DFT results

| compound | case | functional | remark | contribution of the assigned motion to the band [%] |
|---|---|---|---|---|
| α-cristobalite SiO2(101) with 4.9 single silanols per nm² | band of the Zr-Cl stretch of Cl bonded to Zr (one mode per cell) at the reacting site after the step Hf-O-H* + ZrCl4 → Hf-O-ZrCl3* + HCl (earlier: HfCl4 binds at O-H and loses Cl as HCl, then H2O replaces the grafted group's Cl with OH, releasing HCl (three times)), 1.6 nm² cell | r²SCAN+rVV10 | the product may have lower forms; less sure, as it couples to atoms that were held | 55 |